1. ordered Si0.5Sn0.5 (Pm-3m): GFN1-xTB (tight binding) relative energy vs. the Pm polymorph -20.54 meV atom⁻¹